DFT results

Crystal  Space group  Theory  Magnetic moment per atom [Bohr magnetons per atom]
ordered Cd0.5Zn0.5As2  F222, No. 22  r2SCAN+rVV10  0.00
PtGa  P-62m, No. 189  r2SCAN  0.00
VBO4  P3121  r2SCAN+U  0.00
hexagonal strontium nickelate  P63/mmc, No. 194  r2SCAN+U  0.00
strontium orthosilicate  C2/c, No. 15  r2SCAN  0.00
kesterite Cu2ZnSiTe4  -  r2SCAN  0.00
InGaSe3S2  Cc  r2SCAN  0.00
ScMgRuH6  F-43m, No. 216  r2SCAN  0.00
FeNbO4  P-421m  r2SCAN+U  0.00
TaV2O6  P1  r2SCAN+U  0.00
Y2Mg2Zn15  R-3m  r2SCAN  0.00
Al2TiSn3Ta2O16  P2, No. 3  r2SCAN  0.00
SrGe2O5  P-1, No. 2  PBE0  0.00
MgW6O12  R3, No. 146  PBEsol  0.00
KC6  P6/mmm, No. 191  r2SCAN  0.00
MgBe3  Pm-3m  PBEsol  0.00
Re6RuC  P-6m2, No. 187  r2SCAN  0.00
LiAuAl2  F-43m  r2SCAN  0.00
AlTiN2  P4/mmm, No. 123  r2SCAN+rVV10  0.00
Ga4Ge3O12  C2/m, No. 12  r2SCAN  0.00
chalcopyrite MgSiP2  I-42d  HSE06  0.00
Be2AlSi3O5N3  Pm, No. 6  r2SCAN  0.00
YSnSi  Cmcm, No. 63  rev-vdW-DF2  0.00
NaLa2BiSe2  P-3m1, No. 164  rev-vdW-DF2  0.00